Relaxed structures from a DFT study of O on N's site at the threading edge (a-type) dislocation in AlN (P63mc)

They can include metastable forms and reference structures, such as a clean host or a free molecule. Learned potentials proposed many of the starting structures, and made any amorphous part.

The defect in the dipole's cell (Al340N339O, charge -2, net moment 1 μB), relaxed in r2SCAN:
680
Lattice="26.4386 0 -0.0002 1.6211 26.9622 -0.0001 0 0 9.9566" pbc="T T T"
Al 20.043 21.853 0.054
N 8.976 9.058 1.826
N 22.167 16.251 1.837
O 20.757 18.811 1.756
N 23.459 19.053 1.808
N 22.201 0.139 1.905
N 18.928 0.162 1.901
N 25.531 0.293 1.9
N 15.601 0.352 1.902
N 2.413 0.468 1.899
N 5.719 0.628 1.901
N 12.282 0.561 1.901
N 8.997 0.679 1.902
N 20.578 2.808 1.899
N 23.813 2.835 1.9
N 17.338 2.88 1.901
N 0.66 2.966 1.9
N 3.978 3.139 1.902
N 14.037 3.06 1.903
N 7.335 3.33 1.905
N 10.683 3.292 1.904
N 19.017 5.506 1.897
N 22.19 5.481 1.896
N 25.378 5.537 1.898
N 15.817 5.615 1.902
N 2.173 5.676 1.903
N 12.538 5.83 1.91
N 5.474 5.895 1.911
N 8.985 6.252 1.937
N 20.658 8.185 1.887
N 23.719 8.196 1.887
N 17.615 8.265 1.888
N 26.769 8.299 1.887
N 14.623 8.436 1.886
N 3.329 8.49 1.884
N 11.743 8.716 1.864
N 6.198 8.778 1.86
N 19.202 10.942 1.877
N 22.183 10.892 1.875
N 25.165 10.965 1.877
N 1.672 11.147 1.879
N 16.258 11.107 1.881
N 13.358 11.347 1.878
N 4.577 11.391 1.875
N 7.479 11.623 1.862
N 10.472 11.605 1.864
N 20.701 13.606 1.862
N 23.653 13.623 1.862
N 17.777 13.771 1.873
N 26.573 13.811 1.871
N 3.047 14.041 1.875
N 14.878 14.012 1.879
N 5.978 14.239 1.874
N 11.96 14.222 1.875
N 8.973 14.301 1.873
N 19.269 16.4 1.859
N 25.054 16.456 1.851
N 1.522 16.702 1.868
N 16.392 16.684 1.874
N 4.469 16.885 1.875
N 13.458 16.875 1.877
N 7.464 16.979 1.878
N 10.474 16.976 1.879
N 17.997 19.337 1.855
N 26.352 19.354 1.854
N 2.892 19.527 1.873
N 15.03 19.529 1.875
N 5.92 19.638 1.881
N 12.018 19.641 1.882
N 8.972 19.678 1.883
N 19.951 21.904 1.898
N 24.404 21.916 1.873
N 16.825 22.109 1.888
N 27.558 22.11 1.877
N 4.264 22.246 1.886
N 7.41 22.329 1.889
N 10.55 22.337 1.89
N 13.687 22.264 1.888
N 22.185 24.36 1.909
N 18.759 24.617 1.905
N 25.615 24.585 1.892
N 2.493 24.774 1.893
N 15.451 24.819 1.896
N 5.756 24.918 1.894
N 8.985 24.99 1.896
N 12.204 24.957 1.896
Al 22.157 17.985 2.448
Al 24.986 18.244 2.442
Al 18.381 21.122 2.445
Al 22.195 1.944 2.478
Al 18.951 1.966 2.477
Al 15.657 2.142 2.479
Al 25.48 2.077 2.48
Al 2.35 2.25 2.481
Al 5.682 2.426 2.48
Al 12.329 2.358 2.48
Al 9.002 2.488 2.48
Al 20.598 4.604 2.481
Al 23.793 4.631 2.481
Al 17.397 4.676 2.482
Al 0.584 4.751 2.483
Al 14.142 4.847 2.485
Al 3.861 4.92 2.486
Al 7.235 5.12 2.502
Al 10.803 5.073 2.51
Al 19.111 7.302 2.484
Al 22.191 7.276 2.483
Al 25.276 7.332 2.484
Al 16.055 7.409 2.487
Al 1.902 7.464 2.487
Al 13.057 7.597 2.49
Al 4.895 7.654 2.49
Al 10.215 7.906 2.494
Al 7.704 7.953 2.5
Al 20.68 9.978 2.48
Al 23.694 9.991 2.48
Al 17.683 10.062 2.482
Al 26.691 10.097 2.482
Al 14.731 10.237 2.483
Al 3.204 10.288 2.482
Al 6.103 10.547 2.48
Al 11.829 10.497 2.48
Al 8.97 10.756 2.479
Al 19.202 12.729 2.476
Al 22.183 12.677 2.473
Al 25.16 12.756 2.474
Al 1.653 12.948 2.476
Al 16.264 12.904 2.479
Al 13.359 13.14 2.48
Al 4.566 13.179 2.479
Al 7.487 13.373 2.483
Al 10.449 13.358 2.483
Al 20.69 15.375 2.465
Al 23.661 15.4 2.464
Al 17.763 15.56 2.474
Al 26.568 15.611 2.466
Al 3.039 15.838 2.474
Al 14.873 15.811 2.476
Al 5.984 16.015 2.48
Al 11.943 15.999 2.482
Al 8.967 16.072 2.482
Al 19.285 18.171 2.454
Al 1.444 18.502 2.463
Al 16.458 18.491 2.466
Al 4.426 18.672 2.475
Al 13.498 18.663 2.477
Al 7.451 18.761 2.479
Al 10.486 18.758 2.48
Al 23.214 20.702 2.535
Al 26.06 21.13 2.463
Al 2.72 21.307 2.47
Al 15.224 21.313 2.47
Al 5.85 21.422 2.475
Al 12.101 21.427 2.475
Al 8.979 21.463 2.477
Al 20.391 23.583 2.46
Al 23.996 23.647 2.467
Al 17.061 23.884 2.462
Al 27.321 23.871 2.469
Al 4.152 24.025 2.472
Al 7.381 24.116 2.475
Al 10.586 24.126 2.475
Al 13.798 24.051 2.472
Al 22.18 26.197 2.469
Al 18.85 26.39 2.474
Al 25.523 26.359 2.475
Al 2.408 26.548 2.477
Al 15.526 26.606 2.474
Al 5.713 26.705 2.476
Al 8.985 26.785 2.476
Al 12.239 26.752 2.475
N 10.248 7.825 4.349
N 7.676 7.856 4.349
N 8.968 10.725 4.335
N 20.677 15.357 4.343
N 23.661 15.382 4.342
N 22.122 17.994 4.29
N 19.3 18.183 4.314
N 24.997 18.215 4.321
N 22.986 20.747 4.32
N 18.944 1.995 4.391
N 22.197 1.976 4.39
N 25.484 2.112 4.388
N 15.652 2.169 4.392
N 2.354 2.283 4.39
N 12.32 2.389 4.395
N 5.687 2.454 4.395
N 9.002 2.513 4.395
N 20.598 4.62 4.386
N 23.794 4.649 4.385
N 17.398 4.693 4.388
N 0.582 4.773 4.386
N 3.858 4.943 4.392
N 14.143 4.868 4.392
N 7.245 5.149 4.399
N 10.777 5.112 4.399
N 19.114 7.3 4.377
N 22.191 7.277 4.376
N 25.272 7.332 4.376
N 16.067 7.4 4.376
N 1.888 7.456 4.374
N 4.863 7.628 4.368
N 13.086 7.573 4.37
N 17.677 10.046 4.371
N 20.677 9.966 4.369
N 23.696 9.979 4.368
N 26.696 10.081 4.369
N 14.724 10.216 4.372
N 3.211 10.265 4.369
N 6.108 10.516 4.359
N 11.824 10.468 4.362
N 19.189 12.709 4.362
N 22.181 12.66 4.358
N 25.169 12.735 4.359
N 1.67 12.921 4.365
N 16.248 12.882 4.368
N 13.342 13.114 4.368
N 4.583 13.152 4.365
N 10.439 13.335 4.358
N 7.495 13.351 4.357
N 17.752 15.545 4.36
N 26.586 15.579 4.352
N 3.059 15.811 4.363
N 14.855 15.784 4.366
N 5.997 15.996 4.365
N 11.931 15.98 4.366
N 8.967 16.057 4.365
N 1.462 18.475 4.353
N 16.44 18.461 4.359
N 13.488 18.648 4.369
N 4.437 18.659 4.367
N 10.483 18.75 4.372
N 7.456 18.753 4.371
N 18.306 21.106 4.367
N 26.028 21.114 4.359
N 2.718 21.309 4.373
N 15.213 21.31 4.379
N 5.853 21.426 4.378
N 12.099 21.428 4.379
N 8.98 21.467 4.379
N 20.413 23.625 4.393
N 23.964 23.699 4.384
N 17.049 23.914 4.383
N 27.318 23.899 4.383
N 4.156 24.047 4.383
N 7.385 24.133 4.384
N 10.586 24.141 4.384
N 13.794 24.068 4.384
N 22.175 26.243 4.394
N 18.849 26.416 4.393
N 25.525 26.402 4.388
N 2.413 26.584 4.388
N 15.517 26.638 4.389
N 5.719 26.734 4.389
N 8.987 26.808 4.389
N 12.235 26.776 4.389
Al 12.551 5.835 4.947
Al 5.455 5.902 4.944
Al 8.975 6.306 4.867
Al 8.973 9 4.949
Al 20.806 19.08 4.936
Al 20.022 21.812 4.904
Al 18.931 0.173 4.964
Al 22.204 0.153 4.961
Al 25.522 0.311 4.968
Al 15.611 0.361 4.964
Al 2.404 0.489 4.968
Al 5.715 0.646 4.966
Al 12.285 0.578 4.964
Al 8.997 0.694 4.964
Al 20.579 2.817 4.966
Al 17.341 2.894 4.965
Al 23.813 2.85 4.965
Al 0.655 2.985 4.966
Al 14.042 3.076 4.964
Al 3.972 3.16 4.965
Al 10.684 3.316 4.958
Al 7.333 3.35 4.959
Al 19.023 5.511 4.966
Al 22.191 5.487 4.966
Al 25.373 5.547 4.965
Al 15.829 5.621 4.962
Al 2.158 5.686 4.962
Al 20.66 8.184 4.969
Al 23.718 8.197 4.968
Al 17.62 8.259 4.97
Al 26.764 8.297 4.968
Al 14.63 8.422 4.971
Al 3.319 8.477 4.97
Al 6.201 8.741 4.962
Al 11.74 8.683 4.962
Al 19.199 10.935 4.969
Al 22.185 10.89 4.967
Al 25.168 10.962 4.967
Al 1.678 11.135 4.968
Al 16.252 11.093 4.97
Al 13.348 11.325 4.969
Al 4.586 11.371 4.968
Al 7.486 11.597 4.967
Al 10.459 11.577 4.967
Al 20.7 13.607 4.965
Al 23.656 13.628 4.962
Al 17.772 13.765 4.966
Al 26.582 13.804 4.962
Al 3.056 14.026 4.965
Al 14.865 13.992 4.967
Al 5.986 14.223 4.968
Al 11.947 14.203 4.969
Al 8.97 14.288 4.969
Al 22.163 16.28 4.954
Al 19.282 16.419 4.954
Al 25.057 16.462 4.957
Al 1.521 16.69 4.96
Al 16.386 16.667 4.962
Al 4.469 16.873 4.967
Al 13.452 16.859 4.969
Al 7.462 16.971 4.97
Al 10.47 16.966 4.97
Al 23.474 19.086 5
Al 17.996 19.328 4.956
Al 26.329 19.336 4.953
Al 2.873 19.517 4.965
Al 15.038 19.517 4.967
Al 5.911 19.634 4.969
Al 12.021 19.635 4.97
Al 8.97 19.675 4.971
Al 24.281 21.875 5.03
Al 16.847 22.119 4.958
Al 27.5 22.098 4.97
Al 4.24 22.249 4.967
Al 7.402 22.335 4.968
Al 10.552 22.342 4.969
Al 13.698 22.268 4.967
Al 22.2 24.38 4.959
Al 18.789 24.595 4.956
Al 25.583 24.588 4.983
Al 2.471 24.785 4.968
Al 15.464 24.832 4.963
Al 5.746 24.932 4.967
Al 8.984 25.002 4.967
Al 12.209 24.969 4.966
N 11.743 8.716 6.842
N 6.198 8.778 6.838
N 8.976 9.058 6.805
N 7.48 11.623 6.84
N 10.473 11.605 6.842
N 20.7 13.612 6.843
N 23.654 13.625 6.839
N 26.577 13.808 6.848
N 22.165 16.253 6.816
N 19.277 16.427 6.832
N 25.068 16.451 6.832
N 1.53 16.698 6.847
N 20.798 19.01 6.784
N 23.501 19.053 6.817
N 17.98 19.34 6.842
N 26.377 19.344 6.828
N 20.069 21.864 6.813
N 24.446 21.956 6.844
N 22.201 0.146 6.88
N 18.928 0.158 6.883
N 15.605 0.343 6.878
N 25.533 0.303 6.88
N 2.412 0.468 6.877
N 5.719 0.628 6.879
N 12.283 0.559 6.879
N 8.997 0.679 6.88
N 20.576 2.809 6.877
N 23.813 2.838 6.879
N 17.338 2.879 6.88
N 0.661 2.969 6.879
N 3.978 3.139 6.88
N 14.038 3.057 6.881
N 7.335 3.33 6.883
N 10.684 3.291 6.883
N 19.016 5.506 6.875
N 22.19 5.481 6.874
N 25.378 5.538 6.876
N 15.817 5.615 6.881
N 2.173 5.677 6.881
N 12.539 5.83 6.888
N 5.475 5.895 6.889
N 8.985 6.252 6.915
N 20.658 8.186 6.865
N 23.718 8.197 6.865
N 17.615 8.266 6.866
N 26.77 8.3 6.865
N 14.623 8.437 6.864
N 3.33 8.49 6.862
N 19.202 10.944 6.856
N 22.183 10.894 6.854
N 25.165 10.965 6.854
N 1.673 11.146 6.857
N 16.259 11.109 6.859
N 13.359 11.347 6.856
N 4.578 11.39 6.853
N 17.78 13.779 6.851
N 3.049 14.039 6.854
N 14.878 14.012 6.857
N 5.98 14.239 6.852
N 11.961 14.222 6.854
N 8.973 14.301 6.852
N 16.39 16.684 6.852
N 4.473 16.883 6.853
N 13.459 16.875 6.856
N 7.465 16.979 6.857
N 10.475 16.976 6.857
N 2.9 19.523 6.851
N 15.028 19.529 6.854
N 5.923 19.637 6.859
N 12.018 19.641 6.86
N 8.973 19.678 6.861
N 16.849 22.113 6.857
N 27.553 22.098 6.854
N 4.262 22.244 6.863
N 7.41 22.329 6.867
N 10.552 22.337 6.868
N 13.694 22.265 6.866
N 22.176 24.367 6.888
N 18.771 24.586 6.872
N 25.621 24.613 6.889
N 2.491 24.772 6.872
N 15.454 24.816 6.872
N 5.755 24.917 6.872
N 8.985 24.99 6.874
N 12.205 24.956 6.874
Al 20.692 15.388 7.445
Al 23.667 15.406 7.438
Al 17.772 15.572 7.448
Al 26.574 15.61 7.448
Al 22.208 18.005 7.433
Al 19.317 18.202 7.448
Al 24.988 18.269 7.437
Al 1.451 18.501 7.447
Al 18.355 21.11 7.447
Al 25.983 21.12 7.42
Al 2.71 21.305 7.444
Al 15.23 21.312 7.448
Al 20.408 23.631 7.446
Al 17.057 23.888 7.449
Al 27.311 23.858 7.443
Al 4.149 24.023 7.449
Al 22.194 1.947 7.456
Al 18.95 1.965 7.457
Al 15.659 2.137 7.457
Al 25.481 2.082 7.459
Al 2.35 2.25 7.459
Al 5.682 2.425 7.458
Al 12.329 2.357 7.458
Al 9.003 2.488 7.458
Al 20.597 4.604 7.459
Al 23.792 4.632 7.46
Al 17.397 4.676 7.46
Al 0.584 4.753 7.462
Al 14.143 4.845 7.464
Al 3.861 4.92 7.464
Al 7.235 5.12 7.48
Al 10.803 5.072 7.488
Al 19.111 7.302 7.462
Al 22.191 7.277 7.461
Al 25.276 7.333 7.462
Al 16.056 7.409 7.465
Al 1.903 7.464 7.466
Al 13.058 7.597 7.469
Al 4.896 7.654 7.468
Al 10.215 7.906 7.472
Al 7.704 7.953 7.478
Al 20.68 9.98 7.458
Al 23.694 9.992 7.458
Al 17.684 10.063 7.461
Al 26.691 10.098 7.459
Al 14.732 10.238 7.461
Al 3.205 10.287 7.46
Al 6.104 10.547 7.459
Al 11.83 10.497 7.458
Al 8.97 10.756 7.457
Al 19.203 12.732 7.454
Al 22.184 12.682 7.45
Al 25.161 12.758 7.451
Al 1.655 12.947 7.455
Al 16.267 12.908 7.456
Al 13.359 13.14 7.458
Al 4.568 13.178 7.457
Al 7.488 13.373 7.461
Al 10.449 13.357 7.461
Al 3.044 15.836 7.453
Al 14.874 15.81 7.456
Al 5.986 16.014 7.459
Al 11.944 15.999 7.46
Al 8.968 16.072 7.461
Al 16.453 18.486 7.45
Al 4.43 18.671 7.454
Al 13.497 18.664 7.456
Al 7.453 18.761 7.458
Al 10.486 18.759 7.458
Al 21.302 20.623 7.513
Al 5.849 21.422 7.451
Al 12.104 21.427 7.453
Al 8.979 21.463 7.454
Al 23.997 23.588 7.461
Al 7.381 24.116 7.453
Al 10.586 24.126 7.453
Al 13.799 24.051 7.451
Al 22.189 26.2 7.452
Al 18.853 26.379 7.451
Al 25.523 26.369 7.461
Al 2.406 26.547 7.454
Al 15.525 26.605 7.453
Al 5.712 26.704 7.454
Al 8.985 26.785 7.454
Al 12.239 26.752 7.454
N 4.864 7.627 9.346
N 13.086 7.574 9.348
N 10.248 7.825 9.327
N 7.676 7.856 9.327
N 17.677 10.046 9.349
N 20.677 9.966 9.347
N 23.696 9.977 9.346
N 26.697 10.078 9.347
N 14.724 10.215 9.35
N 3.212 10.263 9.348
N 6.108 10.515 9.337
N 11.824 10.468 9.34
N 8.969 10.725 9.314
N 19.192 12.711 9.34
N 22.183 12.657 9.336
N 25.173 12.728 9.337
N 1.674 12.917 9.344
N 16.248 12.88 9.345
N 13.342 13.114 9.346
N 4.585 13.152 9.343
N 10.44 13.335 9.336
N 7.496 13.35 9.335
N 20.689 15.365 9.324
N 23.675 15.365 9.318
N 17.752 15.539 9.334
N 26.596 15.569 9.335
N 3.064 15.809 9.342
N 14.857 15.784 9.346
N 5.999 15.996 9.343
N 11.933 15.98 9.345
N 8.968 16.057 9.344
N 22.211 17.993 9.3
N 19.301 18.164 9.323
N 25.043 18.195 9.312
N 1.482 18.475 9.339
N 16.44 18.46 9.34
N 13.489 18.648 9.348
N 4.447 18.658 9.346
N 7.46 18.753 9.35
N 21.201 20.666 9.298
N 18.297 21.117 9.343
N 26.132 21.123 9.322
N 18.946 1.993 9.369
N 22.198 1.974 9.369
N 25.482 2.107 9.368
N 15.651 2.171 9.368
N 2.354 2.284 9.368
N 12.32 2.389 9.373
N 5.688 2.455 9.373
N 9.002 2.513 9.373
N 20.599 4.619 9.364
N 23.794 4.649 9.364
N 17.398 4.692 9.366
N 0.581 4.771 9.365
N 3.858 4.943 9.37
N 14.143 4.868 9.37
N 7.246 5.149 9.378
N 10.776 5.113 9.377
N 19.114 7.299 9.355
N 22.191 7.276 9.355
N 25.272 7.331 9.354
N 16.067 7.4 9.354
N 1.889 7.455 9.352
N 10.485 18.75 9.35
N 2.752 21.311 9.351
N 15.209 21.313 9.353
N 5.864 21.427 9.355
N 12.099 21.429 9.356
N 8.983 21.467 9.357
N 23.952 23.612 9.384
N 20.391 23.673 9.366
N 17.045 23.918 9.365
N 27.331 23.904 9.361
N 4.161 24.05 9.362
N 7.387 24.134 9.362
N 10.586 24.141 9.362
N 13.793 24.069 9.362
N 22.186 26.236 9.375
N 18.842 26.423 9.366
N 25.518 26.388 9.374
N 2.415 26.587 9.366
N 15.515 26.639 9.367
N 5.72 26.736 9.367
N 8.988 26.809 9.367
N 12.234 26.777 9.367
Al 8.976 6.306 9.846
Al 23.536 19.253 9.824
Al 22.204 0.15 9.943
Al 18.931 0.167 9.938
Al 25.519 0.304 9.945
Al 15.61 0.364 9.943
Al 2.406 0.49 9.945
Al 5.716 0.647 9.944
Al 12.285 0.579 9.943
Al 8.997 0.694 9.943
Al 20.58 2.816 9.944
Al 23.813 2.849 9.944
Al 17.341 2.892 9.943
Al 0.654 2.983 9.945
Al 14.041 3.077 9.942
Al 3.972 3.16 9.943
Al 10.684 3.316 9.936
Al 7.333 3.35 9.937
Al 19.023 5.51 9.944
Al 22.191 5.487 9.945
Al 25.373 5.546 9.943
Al 15.829 5.621 9.94
Al 2.158 5.685 9.94
Al 12.55 5.835 9.925
Al 5.455 5.902 9.923
Al 20.66 8.183 9.947
Al 23.718 8.195 9.946
Al 17.621 8.259 9.948
Al 26.765 8.295 9.947
Al 14.63 8.421 9.949
Al 3.32 8.476 9.948
Al 6.201 8.741 9.94
Al 11.74 8.683 9.94
Al 8.973 9 9.927
Al 19.2 10.936 9.947
Al 22.185 10.889 9.945
Al 25.17 10.958 9.945
Al 1.679 11.133 9.946
Al 16.252 11.092 9.947
Al 13.348 11.325 9.947
Al 4.586 11.371 9.946
Al 7.487 11.596 9.946
Al 10.459 11.577 9.946
Al 20.704 13.61 9.94
Al 23.661 13.621 9.938
Al 17.772 13.762 9.943
Al 26.585 13.798 9.94
Al 3.057 14.025 9.943
Al 14.866 13.992 9.945
Al 5.987 14.223 9.947
Al 11.947 14.203 9.948
Al 8.97 14.287 9.947
Al 22.193 16.282 9.925
Al 19.281 16.407 9.935
Al 25.063 16.459 9.921
Al 1.524 16.69 9.934
Al 16.39 16.667 9.94
Al 4.472 16.873 9.945
Al 13.454 16.86 9.947
Al 7.464 16.971 9.948
Al 10.471 16.966 9.949
Al 20.838 19.017 9.915
Al 18 19.336 9.924
Al 26.342 19.347 9.914
Al 2.886 19.52 9.941
Al 15.039 19.52 9.944
Al 5.917 19.635 9.947
Al 12.022 19.635 9.949
Al 8.972 19.675 9.949
Al 24.333 21.692 9.86
Al 16.848 22.118 9.948
Al 27.551 22.111 9.93
Al 4.258 22.253 9.944
Al 7.408 22.336 9.947
Al 10.554 22.343 9.947
Al 13.698 22.269 9.946
Al 22.191 24.361 9.935
Al 25.577 24.556 9.935
Al 2.477 24.792 9.942
Al 15.463 24.834 9.944
Al 5.749 24.935 9.945
Al 8.985 25.003 9.945
Al 12.209 24.97 9.944
Al 18.788 24.606 9.951
